Computed values

Au$_3$Ag [I4/mmm] | WC | density of states within about 0.2 eV of the Fermi energy 0.267 states/eV per atom | avg. Fermi velocity v$_F$ 12.60 10⁵ m/s
Sc$_3$Mo [Immm] | DFT-r2SCAN | density of states within about 0.2 eV of the Fermi energy 1.062 states/eV per atom | avg. Fermi velocity v$_F$ 2.297 10⁵ m/s
CoV [Pm-3m] | DFT (LDA) | density of states within about 0.2 eV of the Fermi energy 1.543 states/eV per atom | avg. Fermi velocity v$_F$ 2.353 10⁵ m/s | spin polarization P close to the Fermi level 25.41 % | maximum local spin moment 1.052 μB
CaLaRu$_2$Sn$_2$ [P4mm], (001) in-plane biaxial strain of +3% | DFT-HSE06 | density of states within about 0.2 eV of the Fermi energy 0.425 states/eV per atom | strain energy 25.10 meV per atom | average of the two in-plane principal stresses (tension taken as positive) 5.347 GPa
Mg$_4$AuAl [I422] | BLYP+SOC | density of states within about 0.2 eV of the Fermi energy 0.409 states/eV per atom
Re2MoS5Te [P3m1] | rVV10 | density of states within about 0.2 eV of the Fermi energy 0.554 states/eV per atom | spin polarization P close to the Fermi level 16.57 % | maximum local spin moment 0.364 μB
TaPtCu$_4$ [F-43m] | TM | density of states within about 0.2 eV of the Fermi energy 0.539 states/eV per atom
CdSbP [P3m1] | sX-LDA | density of states within about 0.2 eV of the Fermi energy 0.307 states/eV per atom
YNiGa2Al4 [P4/mmm] | DFT (LDA) | density of states within about 0.2 eV of the Fermi energy 0.187 states/eV per atom
Si$_3$C [P3m1] | DFT-r2SCAN | density of states within about 0.2 eV of the Fermi energy 0.182 states/eV per atom | avg. Fermi velocity v$_F$ 4.880 10⁵ m/s | direction-averaged Drude plasma frequency 2.803 eV | basal-plane Drude plasma energy ħω_p 3.133 eV | c-axis unscreened plasma energy 1.986 eV | bulk resistivity × MFP, directional mean 32.61 10⁻¹⁶ Ω m²
Zr$_2$TaNbGe$_2$ [Immm], (001) in-plane biaxial strain of -1.5% | HISS | density of states within about 0.2 eV of the Fermi energy 0.312 states/eV per atom | strain energy 9.696 meV per atom | average of the two in-plane principal stresses (tension taken as positive) -5.723 GPa
AuZn5 [P-62m], at 2.5 GPa | DFT-r2SCAN | density of states within about 0.2 eV of the Fermi energy 0.156 states/eV per atom
LaAg$_2$SnGe [I4mm] | AM05 | density of states within about 0.2 eV of the Fermi energy 0.240 states/eV per atom
AlSe [Fm-3m], same cell size and shape as InSe | DFT-PBEsol | density of states within about 0.2 eV of the Fermi energy 0.547 states/eV per atom | avg. Fermi velocity v$_F$ 7.452 10⁵ m/s
ZrAgZn [P-6m2] | DFT-PBEsol (remark: doubtful) | density of states within about 0.2 eV of the Fermi energy 0.591 states/eV per atom
Cd$_3$SnS$_2$Se$_2$ [Cmmm], same cell size and shape as Pb$_3$SnS$_2$Se$_2$ | DFT-PBEsol | density of states within about 0.2 eV of the Fermi energy 0.159 states/eV per atom
LaAgNiZn [R3m] | HSE12s | density of states within about 0.2 eV of the Fermi energy 0.534 states/eV per atom | avg. Fermi velocity v$_F$ 5.276 10⁵ m/s | G$_{Hill}$ 22.88 GPa | Hill-averaged Young's modulus 61.92 GPa | elastic stiffness c11 108.6 GPa | elastic stiffness c12 60.59 GPa
V$_2$In$_2$N [R-3m] | DFT-r2SCAN (remark: doubtful: two programs disagree under PBEsol) | density of states within about 0.2 eV of the Fermi energy 0.653 states/eV per atom | direction-averaged Drude plasma frequency 3.714 eV | basal-plane Drude plasma energy ħω_p 4.176 eV | c-axis unscreened plasma energy 2.551 eV | bulk resistivity × MFP, directional mean 14.32 10⁻¹⁶ Ω m² | bulk resistivity × MFP, basal plane 11.61 10⁻¹⁶ Ω m²
La$_2$InGa$_3$Al$_4$ [Amm2], -0.8% [001] uniaxial strain | DFT-PBEsol | density of states within about 0.2 eV of the Fermi energy 0.523 states/eV per atom | strain energy 0.147 meV per atom | uniaxial tensile stress (negative in compression) -0.503 GPa
VNbGe4 [C2/m, #12] | r2SCAN+SOC | density of states within about 0.2 eV of the Fermi energy 0.358 states/eV per atom
Hf3WCN3 [Amm2, #38] | DFT-HSE06 | density of states within about 0.2 eV of the Fermi energy 0.236 states/eV per atom
ScZrW$_4$ [F-43m], (111) in-plane biaxial strain of -1.5% | DFT (LDA) | density of states within about 0.2 eV of the Fermi energy 0.673 states/eV per atom
Cu2PtNi [Pmmm] | DFT (LDA) (remark: doubtful: the average over energy may be far from the value at the Fermi level itself, and can even change the other way) | density of states within about 0.2 eV of the Fermi energy 1.299 states/eV per atom
BaSrFe$_2$N$_6$ [Fm-3m] | PBEsol+SOC | density of states within about 0.2 eV of the Fermi energy 0.956 states/eV per atom | maximum local spin moment 1.636 μB | maximum absolute site-resolved orbital moment m$_{orb}$ 0.008 μB